Computed values

We ran r2SCAN on monoclinic SSe2Zn3 (No. 9) and found that its average volume per atom is 21.6 Å3/atom.
When the (210) surface of Ta3Sb (Pm-3n) is calculated with r2SCAN, the surface energy is 2.27 J/m².
When orthorhombic C4RuSc3 (No. 71) is calculated with r2SCAN, the shear modulus is 120 GPa and the E-modulus is 299 GPa.
We ran HSE06 on tetragonal cesium bifluoride and found that its theoretical bandgap is 8.62 eV.
We ran r2SCAN on NiPdSi2 (P21/m) and found that its mass density is 6.86 g/cm3, its E_hull (compound itself excluded from the hull) is 38 meV/atom, its atomization energy per atom is 4.99 eV/atom and its density of states at the Fermi level is 0.32 per eV per atom.
When tetragonal CdMgS4Zn2 (No. 121) is calculated with r2SCANh, the static relative permittivity is 7.9.
When the (100) surface of PdAsSe (P213) is calculated with PBEsol, the E_vac − E_F is 4.91 eV.
We ran the Boltzmann equation for a metal (r2SCAN, scaled by Ziman's formula, with PBEsol's spin-orbit correction) on WSi (P4/nmm) and found that its phonon contribution to the resistivity at 77 K from Ziman's formula with the r2SCAN functional and any spin-orbit coupling (SOC) correction is 1.92 μΩ cm.